Computed values

According to r2SCAN+rVV10, the (10-1) surface of Y2GaSi (space group P21/m) has a surface formation energy of 1.1 J m⁻².
According to RPBE, a (103)-oriented YIrGe2 surface (space group Immm) (remark: on (103), O next to Y, H to Ir and Y) has an activation barrier Ea for H2O(ads) dissociation calculated with the RPBE functional of 0.47 eV and a H2O dissociation TS energy (RPBE) of -0.24 eV.
According to r2SCAN, a (011)-oriented Ti12Sn3GeO32 surface (space group C2) has a surface formation energy of 1.1 J m⁻².
At the r2SCAN level, a (201)-oriented Hf2Cr2C3 surface (space group C2/m) shows a surface formation energy of 2.1 J m⁻².
According to r2SCAN+rVV10, Cs2TeO2F4 (space group I4/mmm) has a magnetic moment of 0.0 μB/atom.
According to r2SCAN, a (110)-oriented CaIn surface (space group Pm-3m) (remark: on (110), nearest to In) has a r2SCAN dissociative adsorption energy of H2 (adjacent fragments) of -0.62 eV.
At the PBEsol level, MgGa2Al (space group Pnma) shows an area-weighted mean surface energy from the Wulff construction of 0.741 J m⁻², an area fraction of the dominant facet family in the Wulff shape of 32 %, a Wulff shape flatness of 1.09, a particle elongation (Gibbs–Wulff construction) of 1.07, a Wulff shape sphericity Ψ of 0.94 and an E_form (5 nm NP) of 0.026 eV per atom.
According to r2SCAN, BeZnSn2As4 (space group I-4) has a formation energy of -0.3 eV per atom.